La2C2S in C2/m was studied in GGA-PBEsol, where its heat of formation equals -1.03 eV per atom.